We ran r2SCAN on the 193Ir Mössbauer spectrum of Ir3PdAl4 (P4/mmm) and found that its mean isomer shift δ with respect to metallic iridium is -0.34 mm/s.
We ran r2SCAN on the 193Ir Mössbauer spectrum of Sc11Ir4 (Fm-3m) and found that its mean isomer shift δ with respect to metallic iridium is 2.00 mm/s.
We ran r2SCAN on the 193Ir Mössbauer spectrum of W2CoIr5 (Amm2) and found that its mean isomer shift δ with respect to metallic iridium is 0.62 mm/s.
We ran r2SCAN on the 193Ir Mössbauer spectrum of TiCoIr6 (P4/mmm) and found that its mean isomer shift δ with respect to metallic iridium is 0.57 mm/s.
When the Mössbauer signal from 193Ir nuclei in NiRhIr2 (I-4m2) is calculated with r2SCAN, the mean isomer shift δ with respect to metallic iridium is 0.52 mm/s.
When the Mössbauer signal from 193Ir nuclei in Zr2Ir5Sn (Pbam) is calculated with r2SCAN, the mean isomer shift δ with respect to metallic iridium is 0.10 mm/s.
We ran r2SCAN on the 193Ir Mössbauer spectrum of CeIr2Sn2 (P4/nmm) and found that its mean isomer shift δ with respect to metallic iridium is -0.23 mm/s.
We ran r2SCAN on the Mössbauer signal from 193Ir nuclei in Hf4Ir3Zn (I4/mmm) and found that its mean isomer shift δ with respect to metallic iridium is 1.83 mm/s.
When the 193Ir Mössbauer spectrum of La3Ir8Sn (R3m) is calculated with r2SCAN, the mean isomer shift δ with respect to metallic iridium is 0.83 mm/s.
When the Mössbauer signal from 193Ir nuclei in Mg3Ir8B6 (Fmmm) is calculated with r2SCAN, the mean isomer shift δ with respect to metallic iridium is 0.01 mm/s.
We ran r2SCAN on the 193Ir Mössbauer spectrum of MnNiIr2 (I-4m2) and found that its mean isomer shift δ with respect to metallic iridium is 0.69 mm/s.
When the 193Ir Mössbauer spectrum of Y2Ir3PtSi4 (P-4m2) is calculated with r2SCAN, the mean isomer shift δ with respect to metallic iridium is 0.80 mm/s.
We ran r2SCAN on the Mössbauer signal from 193Ir nuclei in CoRuIr6 (P4/mmm) and found that its mean isomer shift δ with respect to metallic iridium is 0.41 mm/s.
When the Mössbauer signal from 193Ir nuclei in Nb3V3Ir2 (Pmm2) is calculated with r2SCAN, the mean isomer shift δ with respect to metallic iridium is 1.97 mm/s.
When the Mössbauer signal from 193Ir nuclei in V2FeCoIr2Al2 (P-4m2) is calculated with r2SCAN, the mean isomer shift δ with respect to metallic iridium is 1.27 mm/s.
When the Mössbauer signal from 193Ir nuclei in NbIrSe4 (Pmn2_1) is calculated with r²SCAN+rVV10, the mean isomer shift δ with respect to metallic iridium is -0.48 mm/s.
We ran r2SCAN on the Mössbauer signal from 193Ir nuclei in Sr2Ir3ZnGa4 (P-4m2) and found that its mean isomer shift δ with respect to metallic iridium is 0.86 mm/s.